Task: estimate the r2SCAN+rVV10 result for Bi<sub>2</sub>MgSrRb<sub>2</sub> (No. 26).
Answer: mean net atomic charge of Rb from Bader analysis 0.68 e, mean net atomic charge of Sr from Bader analysis 1.38 e, mean net atomic charge of Mg from Bader analysis 1.42 e and mean net atomic charge of Bi from Bader analysis -2.08 e

Q: What does r²SCAN give for Cu7GaSi2 (I4/mmm)?
A: The mean net atomic charge of Cu from Bader analysis is -0.06 e, the mean net atomic charge of Ga from Bader analysis is 0.19 e and the mean net atomic charge of Si from Bader analysis is 0.11 e.

Task: estimate the r²SCAN result for ScY<sub>2</sub>Ge<sub>2</sub> (No. 127).
Answer: mean net atomic charge of Y from Bader analysis 1.50 e, mean net atomic charge of Sc from Bader analysis 0.85 e and mean net atomic charge of Ge from Bader analysis -1.92 e

Task: estimate the r²SCAN result for Be<sub>13</sub>U (No. 226).
Answer: mean net atomic charge of U from Bader analysis 1.28 e and mean net atomic charge of Be from Bader analysis -0.10 e

Task: estimate the r2SCAN+rVV10 result for Sr<sub>2</sub>SiTe<sub>2</sub>Se<sub>2</sub> (No. 11).
Answer: mean net atomic charge of Sr from Bader analysis 1.53 e, mean net atomic charge of Si from Bader analysis 1.62 e, mean net atomic charge of Te from Bader analysis -1.01 e and mean net atomic charge of Se from Bader analysis -1.33 e

Q: What does r²SCAN give for Au<sub>4</sub>LaCa<sub>3</sub> (No. 229)?
A: The mean net atomic charge of Ca from Bader analysis is 1.39 e, the mean net atomic charge of La from Bader analysis is 1.47 e and the mean net atomic charge of Au from Bader analysis is -1.41 e.

Task: estimate the r²SCAN result for ZnRh<sub>6</sub>Ni (No. 12).
Answer: mean net atomic charge of Ni from Bader analysis 0.26 e, mean net atomic charge of Rh from Bader analysis -0.13 e and mean net atomic charge of Zn from Bader analysis 0.50 e

Q: What does r²SCAN give for Na<sub>3</sub>POSe<sub>3</sub> (No. 36)?
A: The mean net atomic charge of Na from Bader analysis is 0.87 e, the mean net atomic charge of P from Bader analysis is 1.53 e, the mean net atomic charge of O from Bader analysis is -1.57 e and the mean net atomic charge of Se from Bader analysis is -0.85 e.

Q: What does r2SCAN+U give for TaCu<sub>6</sub>O<sub>8</sub> (No. 22)?
A: The mean net atomic charge of Cu from Bader analysis is 1.04 e, the mean net atomic charge of Ta from Bader analysis is 3.05 e and the mean net atomic charge of O from Bader analysis is -1.16 e.

Q: What does r2SCAN+rVV10 give for C<sub>20</sub>H<sub>24</sub>Cl<sub>4</sub>N<sub>2</sub>O<sub>4</sub>Pd (No. 2)?
A: The mean net atomic charge of N from Bader analysis is -1.36 e, the mean net atomic charge of H from Bader analysis is 0.26 e, the mean net atomic charge of Pd from Bader analysis is 0.65 e, the mean net atomic charge of C from Bader analysis is 0.15 e, the mean net atomic charge of O from Bader analysis is -1.23 e and the mean net atomic charge of Cl from Bader analysis is -0.57 e.

Q: What does r2SCAN+rVV10 give for ordered Rb<sub>1.5</sub>K<sub>0.5</sub>AgP (No. 6)?
A: The mean net atomic charge of Rb from Bader analysis is 0.72 e, the mean net atomic charge of K from Bader analysis is 0.76 e, the mean net atomic charge of Ag from Bader analysis is -0.21 e and the mean net atomic charge of P from Bader analysis is -1.25 e.

Q: What does r2SCAN+rVV10 give for SnCdAg<sub>2</sub>Se<sub>2</sub>S<sub>2</sub> (No. 5)?
A: The mean net atomic charge of Ag from Bader analysis is 0.38 e, the mean net atomic charge of Cd from Bader analysis is 0.88 e, the mean net atomic charge of Sn from Bader analysis is 1.43 e, the mean net atomic charge of Se from Bader analysis is -0.69 e and the mean net atomic charge of S from Bader analysis is -0.84 e.

Task: estimate the r²SCAN result for Cu<sub>3</sub>Si (No. 221).
Answer: mean net atomic charge of Cu from Bader analysis -0.01 e and mean net atomic charge of Si from Bader analysis 0.02 e

Q: What does r2SCAN+rVV10 give for C10H5ClO3 (P-1)?
A: The mean net atomic charge of C from Bader analysis is 0.31 e, the mean net atomic charge of H from Bader analysis is 0.12 e, the mean net atomic charge of O from Bader analysis is -1.19 e and the mean net atomic charge of Cl from Bader analysis is -0.19 e.

Q: What does r2SCAN+U give for monoclinic Ca2NiPaO6 (C2/m, #12)?
A: The mean net atomic charge of Ca from Bader analysis is 1.60 e, the mean net atomic charge of Ni from Bader analysis is 1.48 e, the mean net atomic charge of Pa from Bader analysis is 2.85 e and the mean net atomic charge of O from Bader analysis is -1.26 e.

Task: estimate the r²SCAN result for Pd<sub>3</sub>RuSc<sub>4</sub> (No. 123).
Answer: mean net atomic charge of Sc from Bader analysis 1.56 e, mean net atomic charge of Ru from Bader analysis -1.72 e and mean net atomic charge of Pd from Bader analysis -1.51 e